First-principles data

An O atom (bonded to 3 Ga; 3.38 Å from the defect) at interstitial H (charge -1; as H on metal; nearest metals Ga at 1.7 Å, Zn at 1.9 Å, Ga at 2.5 Å, Ga at 2.6 Å and Ga at 3.2 Å) in amorphous In-Ga-Zn oxide (In:Ga:Zn = 1:4:1) was studied in r2SCAN meta-GGA (remark: such values missed their lab check; a learned potential made the glass; usually not the lowest form at this charge), where its quadrupole coupling C_Q of ¹⁷O equals 5.39 MHz and its field-gradient asymmetry η equals 0.45.

Within HSE06 on r2SCAN geometries, an O atom (bonded to 3 In and 1 Ga; 2.46 Å from the defect) at an O vacancy holding two H (charge +2; as one H on metal and a hydroxyl; the missing O was bonded to 2 In and 1 Ga; nearest metals Ga at 1.8 Å, In at 2.0 Å, In at 2.3 Å, In at 3.2 Å and In at 3.5 Å) in amorphous In-Ga-Zn-O (In:Ga:Zn = 10:1:1) (remark: such values missed their lab check; a learned potential made the glass) is found to have a quadrupole coupling C_Q of ¹⁷O of -4.17 MHz.

Within LAK on r2SCAN geometries, an O atom (bonded to 2 Ga and 1 Zn; 2.55 Å from the defect) at an O vacancy (charge 0; the missing O was bonded to 2 Ga and 1 Zn; nearest metals Ga at 1.5 Å, Ga at 1.5 Å, Zn at 2.3 Å, Ga at 2.9 Å and Ga at 3.3 Å) in amorphous Ga-Zn-O with Ga:Zn = 2:1 (remark: such values missed their lab check; a learned potential made the glass) is found to have a quadrupole coupling C_Q of ¹⁷O of 4.74 MHz.

An O atom (bonded to 3 In; 3.41 Å from the defect) at interstitial H (charge -1; as H on metal; nearest metals In at 1.8 Å, In at 1.9 Å, In at 3.0 Å, In at 3.4 Å and Zn at 3.7 Å) in amorphous In-Zn-O with In:Zn = 2:1 was studied in LAK on r2SCAN geometries (remark: such values missed their lab check; a learned potential made the glass; usually not the lowest form at this charge; includes a lasting rearrangement of the glass), where its quadrupole coupling C_Q of ¹⁷O equals 5.68 MHz.

An O atom (bonded to 1 Ga and 2 Zn; 3.16 Å from the defect) at an O vacancy (charge +2; the missing O was bonded to 1 In, 1 Ga and 1 Zn; nearest metals In at 2.2 Å, Ga at 2.3 Å, Zn at 2.4 Å, Zn at 3.2 Å and Zn at 3.3 Å) in amorphous In-Ga-Zn oxide (In:Ga:Zn = 1:1:2) was studied in HSE06 on r2SCAN geometries (remark: such values missed their lab check; a learned potential made the glass), where its quadrupole coupling C_Q of ¹⁷O equals 5.88 MHz.

Within r2SCAN meta-GGA, an O atom (neighbours Ga at 1.91 Å (which has 4 O), In at 2.08 Å (4 O), In at 2.22 Å (5 O), In at 2.38 Å (6 O); 2.84 Å from the defect) at an O vacancy holding one H (charge +1; as H on metal; the missing O was bonded to 4 In; nearest metals In at 2.1 Å, In at 2.2 Å, In at 2.6 Å, In at 2.6 Å and In at 3.7 Å) in amorphous In-Ga-Zn-O (In:Ga:Zn = 3:1:1) (remark: such values missed their lab check; a learned potential made the glass) is found to have a quadrupole coupling C_Q of ¹⁷O of -2.74 MHz and a field-gradient asymmetry η of 0.69.

An O atom (bonded to 1 In, 2 Ga and 1 Zn at 1.88 to 2.61 Å) in amorphous In-Ga-Zn-O (In:Ga:Zn = 2:3:1) (sample 7, generated by quenching, no defect introduced) was studied in HSE06 on r2SCAN geometries (remark: such values missed their lab check; a learned potential made the glass), where its quadrupole coupling C_Q of ¹⁷O equals -4.54 MHz.

Within r2SCAN meta-GGA, an O atom (bonded to 2 In and 2 Zn; 2.95 Å from the defect) at an O vacancy (charge +2; the missing O was bonded to 2 In and 2 Zn; nearest metals Zn at 2.2 Å, In at 2.5 Å, Zn at 2.6 Å, In at 2.6 Å and Zn at 3.3 Å) in amorphous In-Zn-O with In:Zn = 1:2 (remark: such values missed their lab check; a learned potential made the glass) is found to have a quadrupole coupling C_Q of ¹⁷O of -2.56 MHz and a field-gradient asymmetry η of 0.87.

An O atom (bonded to 2 Ga and 1 Zn; 2.98 Å from the defect) at an O vacancy (charge 0; the missing O was bonded to 3 Ga and 1 Zn; nearest metals Ga at 1.6 Å, Ga at 1.7 Å, Ga at 2.1 Å, Zn at 2.4 Å and Ga at 3.1 Å) in amorphous Ga-Zn oxide (Ga:Zn = 1:2) was studied in r2SCAN meta-GGA (remark: such values missed their lab check; a learned potential made the glass), where its quadrupole coupling C_Q of ¹⁷O equals 6.14 MHz and its field-gradient asymmetry η equals 0.31.

An O atom (bonded to 3 Ga; 2.65 Å from the defect) at an O vacancy with one H 2.9 Å away (charge -1; as H on metal; the missing O was bonded to 3 Ga; the metals nearest to the vacant site are Ga at 1.5 Å, Ga at 1.6 Å, Ga at 2.1 Å, Ga at 3.1 Å and Ga at 3.5 Å) in amorphous Ga-Zn oxide (Ga:Zn = 5:1) was studied in HSE06 on r2SCAN geometries (remark: such values missed their lab check; a learned potential made the glass; metals trap two of the electrons), where its quadrupole coupling C_Q of ¹⁷O equals 6.52 MHz.

Within HSE06 on r2SCAN geometries, an O atom (bonded to 4 In; 2.90 Å from the defect) at interstitial H (charge -1; as a hydroxyl; nearest metals In at 2.6 Å, In at 2.7 Å, In at 2.7 Å, In at 2.7 Å and In at 2.9 Å) in amorphous In2O3 (remark: such values missed their lab check; a learned potential made the glass; it may ionize in a larger cell; metals trap two of the electrons, and in HSE06 such forms are almost never as stable as charge +1; the sign means little, as η is near 1) is found to have a quadrupole coupling C_Q of ¹⁷O of -2.24 MHz.

Within LAK on r2SCAN geometries, an O atom (bonded to 2 In and 1 Zn; 3.09 Å from the defect) at an O vacancy with one H 3.7 Å away (charge -1; as H on metal; the missing O was bonded to 4 Zn; the metals nearest to the vacant site are Zn at 1.3 Å, Zn at 1.7 Å, Zn at 1.7 Å, Zn at 2.8 Å and In at 3.3 Å) in amorphous In-Zn-O with In:Zn = 1:3 (remark: such values missed their lab check; a learned potential made the glass; it may ionize in a larger cell; metals trap two of the electrons, and in HSE06 such forms are almost never as stable as charge +1; includes a lasting rearrangement of the glass) is found to have a quadrupole coupling C_Q of ¹⁷O of 3.56 MHz.